Calculated properties

MS2 run on Mn-Pt-In compound MnPt₆In [P4/mmm] finished: energy of formation = -0.42 eV/atom
vdW-DF3-opt2 run on Rb3VTe4 [I-43m] finished: mean electron mass = 0.82 m_e
GFN1-xTB (tight binding) run on Pb₃CdSeTe₃ [Cm], under 2 GPa pressure finished: volume = 27.9 Å³/atom
hybrid DFT (HSE06) run on BaAg₂SiS₃Se [Cmm2] finished: energy of formation = -1.01 eV/atom
DFT (r2SCAN) run on Ru-Ni compound Ru₄Ni₅ [I4/mmm], lattice fixed to that of Ru₄Ir₅ finished: elastic constant C13 = 42.43 GPa, elastic constant C33 = 136.6 GPa, elastic constant C44 = 90.05 GPa, largest spin moment on one atom = 0.891 μB, Poisson's ratio (Hill average) = 0.181, longitudinal speed of sound in a polycrystal = 4.342 km/s
DFT-PBEsol run on MgRh6Pd [C2/m] finished: density of states within about 0.2 eV of the Fermi level = 1.190 states/eV per atom
DFT (r2SCAN) run on Mn-Ru-Ga compound Mn₂RuGa [P4/mmm], under 2 GPa pressure finished: density of states within about 0.4 eV of the Fermi level = 0.472 states/eV per atom, largest spin moment on one atom = 3.572 μB
DFT-PBEsol run on Cu₂HgSnS₂Se₂ [Ama2] finished: volume = 22.4 Å³/atom
r2SCAN+D3(BJ) run on C₁₆H₁₀ZnN₄O₂ [P1̄] finished: volume = 9.7 Å³/atom
WC run on Pb₄Te₂SSe [Cm] finished: calculated smallest direct gap = 0.905 eV
r2SCAN+rVV10 run on SnSbSe [Pnna], lattice fixed to that of SnAsSe finished: mean distance to the nearest neighbour = 2.601 Å, mean distance from the Sb site to its 3 nearest neighbours = 2.792 Å
DFT-PBEsol run on Na₂In₂S₃Te [C2], lattice fixed to that of Ag₂In₂S₃Te finished: mean distance to the nearest neighbour = 2.521 Å, mean distance from the Na site to its 4 nearest neighbours = 2.719 Å
DFT (LDA) run on Mn-Ga compound Mn₃Ga [Pm3̄m] finished: density of states within about 0.2 eV of the Fermi level = 1.303 states/eV per atom, mean Fermi velocity = 2.038 10⁵ m/s, spin polarisation near the Fermi level = 58.39 %, largest spin moment on one atom = 1.254 μB; vs lab value: Mn3Ga (D0_22, I4/mmm): ordered moment = 3.29 μB (for Mn, 2b site, total magnitude, tilted 21 deg from c-axis, neutron diffraction)
DFT (LDA) run on FePt2Zn [P4/mmm], -1.2% biaxial strain in the (001) plane (remark: doubtful) finished: magnetocrystalline anisotropy (positive for an easy axis) = 0.333 meV/atom, magnetocrystalline anisotropy per volume (positive for an easy axis) = 4.048 MJ/m³
DFT (LDA) run on Au2CdGeSe3Te [Cm] (remark: doubtful: it includes the strain energy of another functional's geometry) finished: energy of formation = -0.09 eV/atom
r2SCAN-L run on Fe-Pt compound Fe₂Pt [P3̄m1], under 5 GPa pressure finished: density of states within about 0.2 eV of the Fermi level = 1.091 states/eV per atom, spin polarisation near the Fermi level = -74.97 %, largest spin moment on one atom = 2.952 μB
v2-sregTM run on molybdenum monophosphide [P6̄m2], shear strain of +2.4% between the [112̄0] and [0001] directions finished: density of states within about 0.2 eV of the Fermi level = 0.401 states/eV per atom, mean Fermi velocity = 6.037 10⁵ m/s
DFT-PBEsol run on In₅AsSb₄ [R3̄m] finished: density of states within about 0.2 eV of the Fermi level = 0.618 states/eV per atom
vdW-DF3-opt2 run on Sn2CdO2I2 [C2/m] finished: volume = 24.8 Å³/atom
PBEsol+SOC run on PuIn3 [P4/mmm] (remark: not the ground state) finished: net moment = 0.00 μB/atom
hybrid DFT (HSE06) run on Al₃BNP₃ [Cm] finished: onset of strong absorption (10 per μm) = 3.131 eV, reflectance at 589 nm = 26.31 %, refractive index at 589 nm = 3.105, extinction coefficient at 589 nm = 0.061, refractive index at 193 nm = 2.580, extinction coefficient at 193 nm = 2.781
DFT-PBEsol run on copper gallium titanium oxide CuGaTi₂O₆ [R3] finished: calculated smallest direct gap = 1.036 eV
rVV10 run on hafnium tin telluride Hf₂SnTe₆ [C2/m] finished: calculated band gap = 0.00 eV
DFT (r2SCAN) run on GeMgSe2 [Cmc21] (remark: doubtful: it relaxed to a cell whose proportions differ from the given one's by over 8%) finished: energy of formation = -0.74 eV/atom